First-principles data

* SrCu (P63/mmc): r2SCAN+rVV10 mean interband ε2 from 800 to 2500 nm 26